DFT results

Task: estimate the rev-vdW-DF2 result for atomic H adsorbed on Ru(0001) precovered with 1.9 dmpd per nm² (1.59 nm² cell, dmpd: 2,4-dimethylpentadienyl) (remark: this method missed its lab check on clean surfaces; the clean surface's cell may differ in width).
Answer: change in adsorption energy relative to the clean surface (positive = weaker binding) 0.15 eV

Q: What does r2SCAN+rVV10//rev-vdW-DF2 give for atomic H adsorbed on Ir(111) precovered with 2.5 (EtCp) per nm² (1.61 nm² cell) (remark: the same calculation in rev-vdW-DF2 missed its lab check on clean surfaces; the clean surface's cell may differ in width)?
A: The change in adsorption energy relative to the clean surface (positive = weaker binding) is 0.06 eV.